| Formula | Case | Functional | Remark | Quadrupole coupling C_Q of ¹⁷O [MHz] |
|---|---|---|---|---|
| low-density amorphous InGaZnO4 (5.53 g/cm³) | O atom (bonded to 2 In, 1 Ga and 1 Zn at 1.91 to 2.30 Å), quenched structure 5, no defects | HSE06 on r²SCAN geometries | such values missed their lab check; a learned potential made the glass | 2.68 |